According to DFT (r2SCAN), the TiSi grain boundary (FeB structure type, asymmetric, 94°, planes (1̄ 2̄ 1)/(3̄ 2̄ 5)) has a V_exc per unit area of 0.21 Å, a d_min(Si-Si) of 2.28 Å, a shortest Si–Ti interatomic distance of 2.36 Å and a d_min(Ti-Ti) of 2.75 Å.
According to HSE06 on r2SCAN geometries, an H atom (of a hydroxyl; nearest O at 0.979 and 2.02 Å; its O has Ga at 1.83 Å (which has 4 O), In at 2.16 Å (6 O)) at interstitial H (charge -1; as a hydroxyl; nearest metals Ga at 2.3 Å, In at 2.6 Å, Ga at 2.7 Å, In at 3.0 Å and Ga at 3.5 Å) in amorphous In-Ga oxide (In:Ga = 2:1) (remark: such values missed their lab check, which had only other elements; a learned potential made the glass; it may ionize in a larger cell; metals trap two of the electrons, and in HSE06 such forms are almost never as stable as charge +1; includes a lasting rearrangement of the glass) has an electric quadrupole coupling constant C_Q of the ²H nucleus of 0.254 MHz and an EFG tensor asymmetry of 0.06.
At the r2SCAN+rVV10 with PBEsol's Born charges and ε∞ level, rutile-structured TiO₂ with 2 indium substituted for titanium and 1 missing oxygen atom per 12 formula units (lowest arrangement found, stress-free, space group Pm, the ideal rutile cell's axes a ≤ b, single domain at 0 K and fixed strain) (remark: this method missed its lab check; the rutile cell can't hold a distortion that may lower it; the cell is polar, so this may be a frozen ferroelectric's response; undoped rutile TiO2 comes out much too soft) shows an average static dielectric constant of 57.0, a static dielectric tensor component ε_aa of 47.8, a static dielectric tensor component ε_bb of 47.8 and an ε_c(0) of 75.4.
According to LAK on r2SCAN geometries, an O atom (bonded to 2 Ga and 1 Zn; 2.78 Å from the defect) at an O vacancy (charge +2; the missing O was bonded to 2 Ga and 1 Zn; nearest metals Ga at 2.2 Å, Zn at 2.3 Å, Ga at 2.6 Å, Zn at 3.0 Å and Ga at 3.3 Å) in low-density amorphous structure of InGaZnO₄ at 5.24 grams per cubic centimetre (remark: such values missed their lab check; a learned potential made the glass; the structure isn't a minimum in HSE06; includes a lasting rearrangement of the glass) has a ¹⁷O quadrupole coupling constant (C_Q) of 5.40 MHz.
According to PBE0-D3(BJ)/SMD//B3LYP-D4, the hydrolysis of the Si–C bond of Si(CH₃)₂(OH)-CH₃ (a low-k organosilicate cluster model) in aqueous solution (3 further explicit waters, in pure water, dissociative path) (remark: this method missed its lab check) has a ΔG of the reactant complex vs. separated reactants (25 °C) of 12.1 kJ mol⁻¹, a Gibbs energy of the first transition state relative to the separated reactants (Si-C breaks and 3 H transfers, 25 °C) of 191.1 kJ/mol, a Gibbs energy of the reaction intermediate referenced to the infinitely separated reactants (after bond scission, with no group in its place, 25 °C) of 115.3 kJ mol⁻¹ and a relative free energy of the product complex (PC) at 25 °C, with the sum of the isolated reactants set to zero of -79.5 kJ mol⁻¹.
According to harmonic transition-state theory on RPBE//rev-vdW-DF2, the reaction Rh(cyclo[CH2CHCHCHCHCH])(MeCp)* → Rh(MeCp)* + cyclo[CH2CHCHCHCHCH]* on Rh(211) has a log10 of the reverse rate constant in s⁻¹ at 300 °C, per site at unit coverages of 5.0.
At the HSE06 ΔSCF on r2SCAN+rVV10 geometries level, a C atom (in C6H18N3Ti; bonded to 3 H and N; one of 6 alike) of the adsorbed product of the step N-H* + Ti(NMe2)4 → N-Ti(NMe2)3* + HNMe2 on β-Si₃N₄(0001) termination carrying 6.0 NH₂ + 6.0 NH per nm² (at a coverage of 0.67/nm²) (remark: not checked against measurements; the product may have lower forms) shows a C 1s core-level shift with respect to C bound to 3 H and N in gaseous Ti(NMe2)4 of -0.95 eV.
At the DFT (LDA) level, Pca21-phase ZrO₂ doped with 6.25% Al and 6.25% Gd (cation-site basis) and containing 3.12% compensating O vacancies (O-site basis) (zero stress, single Zr₂₈Al₂Gd₂O₆₂ SQS, single domain, axis 1 ∥ long axis, axis 3 ∥ P (fluorite reference)) (remark: not checked against measurements; a more distorted form of the stress-free polar phase is lower) shows a second-order elastic constant C11 of 324 GPa, a second-order elastic constant C22 of 366 GPa, a second-order elastic constant C33 of 334 GPa, a second-order elastic constant C23 of 127 GPa, a second-order elastic constant C13 of 116 GPa and a second-order elastic constant C12 of 148 GPa.
According to rev-vdW-DF2, CH₃C(CH₂)CH₂(ads) on RhAl(110) with Al/Rh termination (remark: this method missed its lab check) has a reaction energy of formation from gaseous CH₄ and gaseous H₂ of 2.75 eV.
According to PBE0-D3(BJ), gaseous WF5(NiPr2) has a d_min(W-F), central atom to ligand of 1.850 Å, a longest W–F coordination distance at the W center of 1.878 Å, a central-atom-to-ligand W-N distance of 1.920 Å, an IAO partial charge of the central W atom of 2.30 e and a central-atom W charge from Bader charge analysis of 3.37 e.
According to RPBE, the oxygen vacancy near the interface between amorphous Al₂O₃ and ZnO(112̄0) (0.5 Å into the amorphous Al2O3 from interface 1, total charge 0, reaction: the O vacancy + H2 → 2 H on its cations) (remark: one path at one site in one model; the products have a lower arrangement; not checked against measurements) has a final-state energy relative to the isolated neutral site and gas-phase H₂ of 0.29 eV.
At the DFT (LDA) level, polar orthorhombic (Pca21) ZrO2 with Y on 6.25% of the cation sites, Gd on 6.25% of the cation sites and compensating vacancies on 3.12% of the O sites (stress-free, one quasi-random Zr28Y2Gd2O62 cell, single domain, axis 1 the long one and 3 along the polarization as counted from fluorite) (remark: not checked against measurements; a more distorted form of the stress-free polar phase is lower) shows an e33 piezoelectric coefficient of -0.70 C/m², an e31 piezoelectric coefficient of 2.54 C/m², an e32 piezoelectric coefficient of -0.97 C/m², an e15 piezoelectric coefficient of 0.20 C/m² and an e24 piezoelectric coefficient of 0.98 C/m².
According to LAK on r2SCAN geometries, an O atom (bonded to 1 In, 1 Ga and 2 Zn at 1.95 to 2.13 Å) in amorphous In-Ga-Zn oxide (In:Ga:Zn = 3:1:1) (defect-free, quenched sample 1) (remark: such values missed their lab check; a learned potential made the glass) has a ¹⁷O quadrupole coupling constant (C_Q) of 1.93 MHz.
At the r2SCAN-D4//ωB97X-D3(BJ) level, the gas-phase dissociative ionization e⁻ + TaCl5(py) → TaCl4(py) + Cl⁺ + 2 e⁻ (py: pyridine) (remark: not checked against measurements) shows a thermochemical threshold E_th(0 K) of 16.94 eV.
According to a collision-limit estimate on ωB97M-V//PBE0-D3(BJ), the gas-phase reaction GeMe3(OSiH3) → GeMe2(OSiH3) + Me (remark: not checked against measurements) has a log10 k_∞ (s⁻¹), upper bound, 200 °C of -18.7, a log10 k_∞ (s⁻¹), upper bound, 300 °C of -12.2 and a log10 k_∞ (s⁻¹), upper bound, 400 °C of -7.7.
According to ωB97X-D3(BJ), the reaction of WCl₅ with HI to form WCl₄I and HCl in the gas phase has a reacting W-Cl bond length in reactant 1 of 2.30 Å, a MBO(W–Cl) for the reacting bond in the first reactant of 1.10, an atomic charge of W in the first reactant from Hirshfeld population analysis of 0.51 e, a length of the hydrogen–iodine bond that reacts in the second reactant of 1.61 Å and a MBO of the reacting H–I bond in reactant 2 of 0.99.
According to DFT (LDA), wurtzite-structure AlN with 16.7% of its cation sites occupied by Gd ((0001) thin film under -2% biaxial strain, one quasirandom Al₄₀Gd₈N₄₈ supercell, monodomain state) (remark: not checked against measurements) has an e33 piezoelectric coefficient of 1.32 C/m², an e31 piezoelectric coefficient of -0.79 C/m², an e15 piezoelectric coefficient of -0.61 C/m² and an effective thin-film piezoelectric coefficient e31,f of -1.30 C/m².
At the DD-r2SCAN level, the point defect Cr_Ga in β-gallium(III) oxide [C2/m, No. 12] (6-coordinate Ga site, mean Ga–O bond length 2.00 Å, spin-only moments 1 μB (charge +2) and 2 μB (charge +1), charge +2 in a higher-lying local minimum) (remark: may be a broken-symmetry spin state; the carrier changes its orbital on the way; the host also self-traps holes; from an extrapolated curve; such barriers missed their lab check, and real ones can be far lower) shows a classical activation energy for hole capture at charge +1, from the CC diagram of 0.04 eV.
At the rev-vdW-DF2 level, the cleavage of adsorbed BH₂OC(CF₃)(CHC(CF₃)(O)) into surface-bound hexafluoroacetylacetonate and BH₂ on the (211) face of iridium (hfac: hexafluoroacetylacetonate) (remark: a lower path, on which other bonds change too, may exist; the barrier may be far too high, as the path may not begin at the reactant's lowest pose; further bonds break past the saddle) shows a d(B–O) at the transition state for the bond being cleaved of 1.74 Å, a magnitude of the TS imaginary frequency with the slab atoms held fixed of 288 cm⁻¹, a net Bader charge on the adsorbate in the activated complex of -0.50 e and a zero-point vibrational energy correction to the forward reaction barrier of -0.08 eV.
At the ωB97M-V//ωB97X-D3(BJ) level, the gas-phase dissociation Ru(chd)(CO)⁺ → Ru(chd)⁺ + CO (chd: 1,3-cyclohexadiene) (remark: not checked against measurements; far from the other functionals) shows an energy change on dissociation at 0 K of 1.59 eV.
According to DFT (r2SCAN), orthorhombic intermetallic SrAuCd [Pnma, No. 62] (r²SCAN meta-GGA geometry, axes labelled c, a, b from longest to shortest) has a mean Fermi velocity v_F of 6.17 ×10⁵ m/s.
According to r2SCAN+rVV10, a freestanding HfO₂ membrane with (001) faces and 6 cation layers, derived from the centrosymmetric Pbcn polymorph (Miller indices referred to a 4.9 × 5.7 × 5.2 Å cell, 1 H₂O adsorbed per 28 Å² surface cell on each side) (remark: not checked against measurements; sensitive to the arrangement of H) has a magnitude of the vacuum-level offset between the two faces of 0.01 eV and a ΔIP vs. bare film (bulk VBM reference, mean of both surfaces) of -0.93 eV.
At the transition-state theory on rev-vdW-DF2//r2SCAN+rVV10 level, the reaction MoO2Cl2 → MoO2Cl* + Cl* at a full inhibitor layer of (dimethylamino)trimethylsilane (bound by SiMe3(NMe2) → SiC5H14N* + ½ H2; 1.8 per nm²), less one molecule per cell, on bare Pt(111) (1.67 nm² cell, gas at 10 Pa) (remark: not checked against measurements; an unconfirmed saddle; with estimated vibrations) shows a lg(k_rev/s⁻¹), T = 400 °C of 11.5 and a log10 of the one-way (forward) rate per site in s⁻¹ at 400 °C, with no reverse reaction of 4.2.
According to LAK on r2SCAN geometries, an O atom (bonded to 1 In and 3 Zn at 1.94 to 2.17 Å) in In-Zn-O in the amorphous phase (In:Zn at. ratio 1:1) (defect-free quenched configuration #4) (remark: such values missed their lab check; a learned potential made the glass) has a ¹⁷O quadrupole coupling constant (C_Q) of 3.36 MHz.
At the rev-vdW-DF2 level, the band of the antisymmetric N-C stretch of CH3 bonded to N (mixed with the bend of OH bonded to two Al; rock of CH3 bonded to N; one mode per cell) at the reacting site after the step O-H* + SiMe2(NMe2)2 → O-SiMe2(NMe2)* + HNMe2 on hydroxylated α-Al2O3(0001), with 15.3 bridging OH per nm² (1.4 nm² cell) (remark: the product may have lower forms) shows a ⟨d⟩ of the stretching bonds of 1.461 Å.
According to r2SCAN+rVV10, antipolar orthorhombic (Pbca) Hf0.5Zr0.5O2 with Gd on 6.25% of the cation sites and compensating vacancies on 1.56% of the O sites (clamped to the polar phase's (111) plane at 0% biaxial strain, in its own lowest orientation, one quasi-random Hf15Zr15Gd2O63 cell) has an effective coordination number of Gd of 6.4, a mean bond length around Gd of 2.292 Å, an effective coordination number of Hf of 6.8, a mean bond length around Hf of 2.134 Å, an effective coordination number of Zr of 6.7 and a mean bond length around Zr of 2.146 Å.
At the r2SCAN on r2SCAN+rVV10 geometries level, a C atom (in C2H5; bonded to 3 H and C; one of 2 alike) of reacted AlEt3 (split into C2H5Al (on Co and Si) and 2 × C2H5 (on Si)) on bare CoSi₂(111) slab whose topmost trilayer is Si–Co–Si (at a coverage of 0.91/nm²) (remark: other products may be lower) shows a ground-state q_Bader(C) of 0.00 e, a C Bader charge (core-hole state, incl. hole charge) of -1.12 e and an increase in the adsorbate's Bader electron population with the core hole (an overestimate of the charge transfer) of 0.43.
According to r2SCAN+rVV10, Cu ad-cluster of 2 atoms on Si(110) with full H termination, one H to each top Si atom (remark: this method missed its lab check; reactions weren't searched for, so a lower one may exist) has an energy difference E(surface bonds broken) − E(lowest intact form) of -1.35 eV.
At the DFT (r2SCAN) level, V_O defect in the interface region of a-SiO₂ on a-InGaZnO₄ (at a depth of 3.3 Å in amorphous InGaZnO₄ from interface 1) (remark: one site in one model; shallow levels aren't counted; includes a wider rearrangement of the stack; a lower structure may be missing) shows a charge state stable throughout the band gap of amorphous InGaZnO₄ of 2 e.
According to DFT (r2SCAN), hydrogen interstitial close to the amorphous Al₂O₃/amorphous In₃GaZn₂O₈ interface (depth of 5.8 Å in amorphous Al₂O₃ from interface 1, 1 O neighbor(s) in charge state +1, 2 Al neighbor(s) in charge state -1) (remark: one site in one model; a metastable level in HSE06; its depth differs with its charge; the same calculation in HSE06 missed its lab check) has a defect level (0/-1) above E_V of a-In₃GaZn₂O₈ of 1.10 eV.
According to unimolecular rate theory on CCSD(T)//PBE0-D3(BJ), gaseous TaBr4 (10 Pa in 100 Pa of N2) (remark: the same calculation in ωB97M-V missed its lab check on main-group rates; a ground state's spin is unsure) has a log k upper limit (base 10, k in s⁻¹) for total one-step unimolecular decomposition at 100 °C of -34.1, a log k upper limit (base 10, k in s⁻¹) for total one-step unimolecular decomposition at 200 °C of -23.5, a log k upper limit (base 10, k in s⁻¹) for total one-step unimolecular decomposition at 300 °C of -16.8 and a log k upper limit (base 10, k in s⁻¹) for total one-step unimolecular decomposition at 400 °C of -12.3.
According to ωB97M-V/SMD//B3LYP-D4 with 12 explicit outer waters, the [IrCl₃(H₂O)₃] species in an aqueous medium (octahedrally coordinated, singlet spin state) has a total IAO charge on the outer water molecules of 0.26 e.